DFT results

optB88-vdW//rev-vdW-DF2 predicts that Ru(dmpd)2 adsorbed on Ru(10-15) precovered with 11.8 H per nm² (1.69 nm² cell, dmpd: 2,4-dimethylpentadienyl) (remark: the same calculation in rev-vdW-DF2 missed its lab check on clean surfaces; an adsorbed state may be short-lived) has an adsorption energy, with more negative values meaning stronger binding of -2.06 eV.
optB88-vdW//rev-vdW-DF2 predicts that CH$_3$NCH$_2$/Si-terminated NbSi$_2$(10-12) with an N precoverage of 5.9 nm⁻² (1.53 nm² cell) (remark: the same calculation in rev-vdW-DF2 missed its lab check on clean surfaces; the surface itself rearranges; the layer rearranges into a lower form than its reference) has an adsorption energy, with more negative values meaning stronger binding of -2.09 eV and a coverage-induced change in adsorption energy from the clean surface (positive if weaker) of -0.25 eV.
r2SCAN+rVV10//rev-vdW-DF2 gives SiCl$_2$/Si-terminated Mo$_3$Si(110) with an C precoverage of 8.9 nm⁻² (1.35 nm² cell) (remark: the same calculation in rev-vdW-DF2 missed its lab check on clean surfaces; the surface itself rearranges; an adsorbed state may be short-lived; may include a further rebuilding of the surface) an adsorption energy, with more negative values meaning stronger binding of -2.25 eV and a coverage-induced change in adsorption energy from the clean surface (positive if weaker) of 0.42 eV.
r2SCAN+rVV10//rev-vdW-DF2 gives NH3 adsorbed on Rh(100) (remark: the same calculation in rev-vdW-DF2 missed its lab check) an adsorption energy, with more negative values meaning stronger binding of -1.29 eV.
RPBE//rev-vdW-DF2 predicts that MoHCp(CO)3 adsorbed on Mo(110) precovered with 11.4 H per nm² (1.75 nm² cell) (remark: the same calculation in rev-vdW-DF2 missed its lab check on clean surfaces; it may split as it lands) has an adsorption energy, with more negative values meaning stronger binding of -1.71 eV.
RPBE//rev-vdW-DF2 predicts that SiHCl$_3$ adsorbed on Si-terminated tetragonal MoSi$_2$(112) precovered with 4.0 N(CH$_3$)$_2$ per nm² (1.24 nm² cell) (remark: the same calculation in rev-vdW-DF2 missed its lab check on clean surfaces) has an adsorption energy, with more negative values meaning stronger binding of 0.20 eV and a coverage-induced change in adsorption energy from the clean surface (positive if weaker) of -0.03 eV.
rev-vdW-DF2 gives IrCl(CO)$_3$_ad on the IrAl(110) facet terminated by both Al and Ir and already bearing H adatoms at an areal density of 7.8 nm⁻² (1.02 nm² cell) (remark: this method missed its lab check on clean surfaces; a bond is so stretched that an adsorbate may be little more than its pieces; an adsorbed state may be short-lived) an adsorption energy, with more negative values meaning stronger binding of -3.08 eV.
r2SCAN+rVV10//rev-vdW-DF2 predicts that atomic I adsorbed on Si-terminated TaSi$_2$(10-12) precovered with 15.7 Si per nm² (1.53 nm² cell) (remark: the same calculation in rev-vdW-DF2 missed its lab check on clean surfaces; the surface itself rearranges; the layer rearranges into a lower form than its reference; the layer is metastable) has an adsorption energy, with more negative values meaning stronger binding of -2.67 eV and a coverage-induced change in adsorption energy from the clean surface (positive if weaker) of 0.14 eV.
r2SCAN+rVV10//rev-vdW-DF2 predicts that Ru/Si-terminated CsCl-type RuSi(110) precovered with 14.4 Si per nm², with C$_6$H$_6$ adsorbed (0.97 nm² cell) (remark: the same calculation in rev-vdW-DF2 missed its lab check on clean surfaces) has an adsorption energy, with more negative values meaning stronger binding of -0.53 eV.
r2SCAN+rVV10 gives HMDS on bare Cu(100) (coverage 0.99 per nm², intact) (remark: this method missed its lab check) an E$_{ad}$ (negative values indicate attraction to the surface) of -0.87 eV.
RPBE//rev-vdW-DF2 predicts that Al(CH$_3$)$_2$Cl_ad on the RhAl(110) facet terminated by both Al and Rh and already bearing Cl adatoms at an areal density of 5.9 nm⁻² (1.01 nm² cell) (remark: the same calculation in rev-vdW-DF2 missed its lab check on clean surfaces; the layer rearranges into a higher form than its reference, and a lower one may exist; an adsorbed state may be short-lived) has an adsorption energy, with more negative values meaning stronger binding of 0.69 eV and a coverage-induced change in adsorption energy from the clean surface (positive if weaker) of 1.25 eV.
rev-vdW-DF2//r2SCAN+rVV10 gives XeF2 adsorbed on bare MgO(100) (coverage 0.71 per nm², intact) (remark: not checked against measurements; at best metastable, as a reacted form is lower in r2SCAN+rVV10) an E$_{ad}$ (negative values indicate attraction to the surface) of -0.44 eV.
RPBE//rev-vdW-DF2 predicts that NiCl$_2$ adsorbed on (111)-oriented, Ni/Si-terminated NiSi after prior adsorption of 5.2 CH$_3$ per nm² (1.16 nm² cell) (remark: the same calculation in rev-vdW-DF2 missed its lab check on clean surfaces; the layer rearranges into a higher form than its reference, and a lower one may exist; it may split as it lands) has an adsorption energy, with more negative values meaning stronger binding of -1.61 eV and a coverage-induced change in adsorption energy from the clean surface (positive if weaker) of 1.34 eV.
rev-vdW-DF2//r2SCAN+rVV10 predicts that SiMe3(OMe) adsorbed on bare monoclinic HfO2(-111) (coverage 0.76 per nm², intact) (remark: not checked against measurements) has an E$_{ad}$ (negative values indicate attraction to the surface) of -1.13 eV.
RPBE-D3//r2SCAN+rVV10 predicts that the TDMAHf + clean GaP(110) adsorption system (coverage 0.80 per nm², intact) (remark: the same calculation in r2SCAN+rVV10 missed its lab check) has an E$_{ad}$ (negative values indicate attraction to the surface) of -1.88 eV.
RPBE-D3//r2SCAN+rVV10 predicts that O$_2$ on GaN(0001) carrying Cl at a 3:4 ratio to the top Ga atoms (coverage 0.95 per nm², intact) (remark: not checked against measurements; the slab has an unscreened polarization field) has an E$_{ad}$ (negative values indicate attraction to the surface) of -0.08 eV.
r2SCAN+rVV10//rev-vdW-DF2 gives (CH3)2NNH2 on MeCp-covered Ir(111) (MeCp coverage 1.9 nm⁻²) (1.61 nm² surface supercell) (remark: the same calculation in rev-vdW-DF2 missed its lab check on clean surfaces) an adsorption energy, with more negative values meaning stronger binding of -1.57 eV.
r2SCAN+rVV10 gives pyridine adsorbed on bare β-Si3N4(10-10) (coverage 0.76 per nm², intact) (remark: not checked against measurements; the gap nearly closes, so it's sensitive to the cell and method; a bond of the surface opens) an E$_{ad}$ (negative values indicate attraction to the surface) of -2.73 eV.
r2SCAN+rVV10//rev-vdW-DF2 predicts that adsorbed CH$_3$F on Si-terminated Mo$_5$Si$_3$(110) (remark: the same calculation in rev-vdW-DF2 missed its lab check) has an adsorption energy, with more negative values meaning stronger binding of -0.27 eV and a formation energy (gas-phase references: CH$_4$, HF, H$_2$) of 0.93 eV.
rev-vdW-DF2 gives SiH3Cl adsorbed on Si-terminated CoSi2(111) precovered with 4.0 (Cp) per nm² (1.49 nm² cell) (remark: this method missed its lab check on clean surfaces; the layer has a lower arrangement that the search missed) an adsorption energy, with more negative values meaning stronger binding of -0.39 eV.
HSE06-D3//r2SCAN+rVV10 predicts that SiMe3Cl adsorbed on bare zinc-blende ZnS(110) (coverage 0.82 per nm², intact) (remark: the same calculation in r2SCAN+rVV10 missed its lab check) has an E$_{ad}$ (negative values indicate attraction to the surface) of -0.80 eV.
rev-vdW-DF2//r2SCAN+rVV10 predicts that Zr(NEtMe)4 adsorbed on bare GaAs(110) (coverage 0.55 per nm², intact) (remark: the same calculation in r2SCAN+rVV10 missed its lab check) has an E$_{ad}$ (negative values indicate attraction to the surface) of -1.55 eV.
ωB97M-V//r2SCAN+rVV10 gives WF6 adsorbed on hydroxylated monoclinic ZrO2(001), with 7.5 bridging OH per nm² (coverage 0.93 per nm², intact) (remark: not checked against measurements; at best metastable, as a reacted form is lower in r2SCAN+rVV10) an E$_{ad}$ (negative values indicate attraction to the surface) of -1.62 eV.
optB88-vdW//rev-vdW-DF2 gives Cu(iPr-amd) adsorbed on Al/Cu-terminated θ-CuAl2(101) (iPr-amd: N,N'-diisopropylacetamidinate) (remark: the same calculation in rev-vdW-DF2 missed its lab check) an adsorption energy, with more negative values meaning stronger binding of -4.53 eV and a reaction energy to form it from solid copper and gaseous CH$_4$, NH$_3$ and H$_2$ of 4.93 eV.